Calculated properties

Formula	System	Theory	Remark	Result
bare (111)-oriented iridium surface	N atom (in C2H6N; bonded to 2 C, and to 2 Ir of the surface) of the adsorbed product of the step Ti(NMe2)3* → Ti(NMe2)2* + NMe2* (earlier: Ti(NMe2)4 dissociates at its bond to NMe2), 0.98 nm⁻² coverage	RPBE ΔSCF on r2SCAN+rVV10 geometries	not checked against measurements; the product may have lower forms	core-level N 1s binding-energy shift (relative to N bonded to 2 C and Ti in gaseous Ti(NMe2)4, after adding the adsorbate-free surface's work function) 1.34 eV
SiO2/GaN (polar faces)	N atom (bonded to 1 Si at 1.89 Å and 3 Ga at 1.95 to 2.00 Å; bonded to the added Si; 1.3 Å into the GaN from the interface at the Ga face (0001) of GaN) at a Ga dangling bond (backed by three N) with Si in place of the Ga (charge 0; 0.6 Å into the GaN from the interface at the Ga face (0001) of GaN) in a stack	PBEsol ΔSCF on HSE06 geometries	atoms' shifts narrowly missed their lab check; one small model of the interface	core-level N 1s binding-energy shift (relative to the same atom without the defect) 0.15 eV; initial-state part of the N 1s shift (relative to the same atom without the defect) 0.26 eV; final-state (screening) part of the N 1s shift (relative to the same atom without the defect) -0.11 eV
fully strained Al0.25Ga0.75N on (0001) GaN	N atom (bonded to 4 Ga at 1.93 to 1.97 Å; 3.2 Å from the defect's centre; 3.6 Å into the GaN from the interface at the N face (000-1) of GaN) at an N vacancy (charge +1; 3.6 Å into the GaN from the interface at the N face (000-1) of GaN) in a stack	HSE06 ΔSCF	atoms' shifts narrowly missed their lab check; one small model of the interface; the alloy is an ordered stand-in	core-level N 1s binding-energy shift (relative to the same atom without the defect) 0.41 eV
(101)-oriented α-cristobalite SiO2 with a single-silanol surface concentration of 4.9 × 10¹⁴ cm⁻²	N atom (in C16H41N4Nb; bonded to 2 C and Nb) of reacted Nb(NtBu)(NEt2)3 (turned into C16H41N4Nb (with H2 from the slab, on O)), 0.61 nm⁻² coverage	PBEsol ΔSCF on r2SCAN+rVV10 geometries	not checked against measurements; other products may be lower	core-level N 1s binding-energy shift (relative to N bonded to 2 C and Nb in gaseous Nb(NtBu)(NEt2)3, a mean over 3 such atoms) 1.12 eV